First-principles data

A free-standing (111) nanofilm (thickness 0.71 nm) of cubic gold (Fm3̄m, cubic) (3 atomic layers, 300 K, current along [1-21]) was studied in RPBE on rescaled r²SCAN geometries (remark: not checked against measurements), where its conductance per unit width in the ballistic limit equals 8.14 G₀/nm, its ballistic conductance per unit area equals 0.868 ×10¹⁵ S/m², its (G_bal/A)/(G_bal/A)_bulk equals 1.04 and its ratio of electrical conductivity to that of the bulk for a common constant relaxation time equals 1.06.
Within PBEsol + non-self-consistent spin-orbit coupling on rescaled r²SCAN geometries, a free-standing (110) nanofilm (thickness 1.06 nm) of cubic IrAl (Pm3̄m, cubic) (5 atomic layers, with 7.9 Cl atoms/nm² adsorbed in an ordered layer on the top face, 300 K, current along [001]) (remark: not checked against measurements; the adsorbed atoms are so close that they probably repel and overlap) is found to have a conductance per unit width in the ballistic limit of 9.00 G₀/nm, a ballistic conductance per unit area of 0.660 ×10¹⁵ S/m², a (G_bal/A)/(G_bal/A)_bulk of 2.02, a ratio of electrical conductivity to that of the bulk for a common constant relaxation time of 1.86 and a ballistic conductance relative to the clean film along the same crystal direction of 0.885.
Within r2SCAN meta-GGA, a free-standing (110) nanofilm (thickness 1.09 nm) of cubic iridium (Fm3̄m, cubic) (8 atomic layers, with 9.5 H atoms/nm² adsorbed in an ordered layer on the top face, 300 K, current along [1-10]) (remark: not checked against measurements) is found to have a conductance per unit width in the ballistic limit of 22.9 G₀/nm, a ballistic conductance per unit area of 1.63 ×10¹⁵ S/m², a (G_bal/A)/(G_bal/A)_bulk of 0.810 and a ratio of electrical conductivity to that of the bulk for a common constant relaxation time of 0.540.
A free-standing (111) nanofilm (thickness 3.1 nm) of cubic copper (Fm3̄m, cubic) (15 atomic layers, with 9 N atoms/nm² adsorbed in an ordered layer on the top face, 300 K, current along [10-1]) was studied in r2SCAN meta-GGA (remark: not checked against measurements; the adsorbed layer is unstable against desorbing as molecules), where its ballistic conductance per unit width for a Fermi level shift of -0.2 eV equals 32.7 G₀/nm, its ballistic conductance per unit width for a Fermi level shift of -0.1 eV equals 32.9 G₀/nm, its ballistic conductance per unit width for a Fermi level shift of +0.1 eV equals 33.1 G₀/nm and its ballistic conductance per unit width for a Fermi level shift of +0.2 eV equals 31.9 G₀/nm.
A free-standing (001) nanofilm (thickness 1.17 nm) of tetragonal moly disilicide (I4/mmm, tetragonal) (9 atomic layers, both faces Si-terminated and cut 1.29 Å above the next Mo layer, with 9.7 H atoms/nm² adsorbed in an ordered layer on the top face, 300 K, current along [010]) was studied in r2SCAN meta-GGA (remark: not checked against measurements), where its ballistic conductance per unit width for a Fermi level shift of -0.2 eV equals 5.59 G₀/nm, its ballistic conductance per unit width for a Fermi level shift of -0.1 eV equals 5.53 G₀/nm, its ballistic conductance per unit width for a Fermi level shift of +0.1 eV equals 5.12 G₀/nm and its ballistic conductance per unit width for a Fermi level shift of +0.2 eV equals 5.00 G₀/nm.
A free-standing 1.76 nm thick (111) film of Rh (Fm-3m) (8 atomic layers, 300 K, current along [10-1]) was studied in PBEsol + non-self-consistent spin-orbit coupling on rescaled r²SCAN geometries (remark: not checked against measurements; the relaxation wasn't fully converged; functionals differ widely on its moments), where its conductance per unit width in the ballistic limit equals 40.0 G₀/nm, its ballistic conductance per unit area equals 1.78 ×10¹⁵ S/m², its (G_bal/A)/(G_bal/A)_bulk equals 0.777 and its ratio of electrical conductivity to that of the bulk for a common constant relaxation time equals 0.632.
A free-standing (010) nanofilm (thickness 0.91 nm) of orthorhombic titanium monosilicide (Pnma, orthorhombic) (5 atomic layers, 300 K, current along [100]) was studied in r2SCAN meta-GGA (remark: not checked against measurements; very sensitive to the Fermi level), where its conductance per unit width in the ballistic limit equals 1.65 G₀/nm, its ballistic conductance per unit area equals 0.141 ×10¹⁵ S/m², its (G_bal/A)/(G_bal/A)_bulk equals 0.590 and its ratio of electrical conductivity to that of the bulk for a common constant relaxation time equals 0.281.
A free-standing (111) nanofilm (thickness 1.81 nm) of cubic ruthenium monoaluminide (Pm3̄m, cubic) (21 atomic layers, both faces Al-terminated, 300 K, current along [1-21]) was studied in r2SCAN meta-GGA (remark: not checked against measurements), where its ballistic conductance per unit width for a Fermi level shift of -0.2 eV equals 20.8 G₀/nm, its ballistic conductance per unit width for a Fermi level shift of -0.1 eV equals 20.1 G₀/nm, its ballistic conductance per unit width for a Fermi level shift of +0.1 eV equals 17.9 G₀/nm and its ballistic conductance per unit width for a Fermi level shift of +0.2 eV equals 15.9 G₀/nm.
A free-standing 1.77 nm thick (001) film of NbAs (I41md) (12 atomic layers, unlike faces with the top one Nb-terminated, 300 K, current along the more conductive in-plane <100> axis) was studied in PBEsol on rescaled r²SCAN geometries (remark: not checked against measurements), where its conductance per unit width in the ballistic limit equals 7.64 G₀/nm, its ballistic conductance per unit area equals 0.338 ×10¹⁵ S/m², its (G_bal/A)/(G_bal/A)_bulk equals 6.22, its ratio of electrical conductivity to that of the bulk for a common constant relaxation time equals 3.96 and its ratio of majority-spin to total ballistic conductance equals 50 %.
Within RPBE on rescaled r²SCAN geometries, a free-standing (0001) nanofilm (thickness 1.08 nm) of hexagonal osmium (P6₃/mmc, hexagonal) (5 atomic layers, 300 K, current along [11-20]) (remark: not checked against measurements) is found to have a ballistic conductance per unit width for a Fermi level shift of -0.2 eV of 19.5 G₀/nm, a ballistic conductance per unit width for a Fermi level shift of -0.1 eV of 20.3 G₀/nm, a ballistic conductance per unit width for a Fermi level shift of +0.1 eV of 22.2 G₀/nm and a ballistic conductance per unit width for a Fermi level shift of +0.2 eV of 22.2 G₀/nm.
Within PBEsol on rescaled r²SCAN geometries, a free-standing (110) nanofilm (thickness 0.7 nm) of cubic elemental tantalum (Im3̄m, cubic) (3 atomic layers, with 6.5 Cl atoms/nm² adsorbed in an ordered layer on the top face, 300 K, current along [001]) (remark: not checked against measurements) is found to have a ballistic conductance per unit width for a Fermi level shift of -0.2 eV of 12.4 G₀/nm, a ballistic conductance per unit width for a Fermi level shift of -0.1 eV of 11.9 G₀/nm, a ballistic conductance per unit width for a Fermi level shift of +0.1 eV of 11.1 G₀/nm and a ballistic conductance per unit width for a Fermi level shift of +0.2 eV of 10.7 G₀/nm.
A free-standing (112) nanofilm (thickness 1.09 nm) of tetragonal niobium monophosphide (I4₁md, tetragonal) (10 atomic layers, unlike faces with the top one Nb-terminated, 300 K, current along [1-10]) was studied in RPBE on rescaled r²SCAN geometries (remark: not checked against measurements; functionals differ widely on its moments), where its conductance per unit width in the ballistic limit equals 3.54 G₀/nm, its ballistic conductance per unit area equals 0.249 ×10¹⁵ S/m², its (G_bal/A)/(G_bal/A)_bulk equals 3.64 and its ratio of electrical conductivity to that of the bulk for a common constant relaxation time equals 1.77.
A free-standing (111) nanofilm (thickness 0.62 nm) of cubic nickel disilicide (Fm3̄m, cubic) (6 atomic layers, both faces Si-terminated and cut 0.78 Å above the next Ni layer, with 8 O atoms/nm² adsorbed in an ordered layer on the top face, 300 K, current along [10-1]) was studied in PBEsol on rescaled r²SCAN geometries (remark: not checked against measurements), where its conductance per unit width in the ballistic limit equals 3.54 G₀/nm, its ballistic conductance per unit area equals 0.441 ×10¹⁵ S/m², its (G_bal/A)/(G_bal/A)_bulk equals 0.755 and its ratio of electrical conductivity to that of the bulk for a common constant relaxation time equals 0.689.
A free-standing (111) nanofilm (thickness 0.61 nm) of cubic cobalt disilicide (Fm3̄m, cubic) (6 atomic layers, both faces Si-terminated and cut 0.77 Å above the next Co layer, 300 K, current along [10-1]) was studied in r2SCAN meta-GGA (remark: not checked against measurements), where its conductance per unit width in the ballistic limit equals 8.41 G₀/nm, its ballistic conductance per unit area equals 1.06 ×10¹⁵ S/m², its (G_bal/A)/(G_bal/A)_bulk equals 1.33 and its ratio of electrical conductivity to that of the bulk for a common constant relaxation time equals 1.07.
A free-standing (112̄0) nanofilm (thickness 0.44 nm) of hexagonal tungsten monocarbide (P6̄m2, hexagonal) (3 atomic layers, 300 K, current along [1-100]) was studied in r2SCAN meta-GGA (remark: not checked against measurements; magnetic here, unlike the bulk, perhaps spuriously; functionals differ widely on its moments; another spin state competes), where its ballistic conductance per unit width for a Fermi level shift of -0.2 eV equals 3.83 G₀/nm, its ballistic conductance per unit width for a Fermi level shift of -0.1 eV equals 4.04 G₀/nm, its ballistic conductance per unit width for a Fermi level shift of +0.1 eV equals 3.81 G₀/nm and its ballistic conductance per unit width for a Fermi level shift of +0.2 eV equals 3.06 G₀/nm.
Within r2SCAN meta-GGA, a free-standing (110) nanofilm (thickness 3.04 nm) of cubic nickel monoaluminide (Pm3̄m, cubic) (15 atomic layers, with 8.6 O atoms/nm² adsorbed in an ordered layer on the top face, 300 K, current along [001]) (remark: not checked against measurements) is found to have a ballistic conductance per unit width for a Fermi level shift of -0.2 eV of 32.1 G₀/nm, a ballistic conductance per unit width for a Fermi level shift of -0.1 eV of 32.7 G₀/nm, a ballistic conductance per unit width for a Fermi level shift of +0.1 eV of 31.3 G₀/nm and a ballistic conductance per unit width for a Fermi level shift of +0.2 eV of 30.6 G₀/nm.